First-principles data

| compound | symmetry | method | result |
|---|---|---|---|
| Li2HgGeO4 | Pmn2_1 | HSE | calculated energy band gap 2.89 eV |
| MgZr5In3 | P6_3/mcm | r²SCAN | V/N 22.2 Å³ per atom |
| Sc4In2O9 | P-1 | r²SCAN+rVV10 | mass density 5.13 g/cc; energy relative to competing phases 42 meV per atom; E_coh 6.39 eV atom⁻¹ |
| Y3PdAl3Si2 | P-62m | r²SCAN | mass density 4.86 g/cc; energy relative to competing phases -26 meV per atom; E_coh 4.91 eV atom⁻¹; DOS(E_F) 0.37 per eV per atom |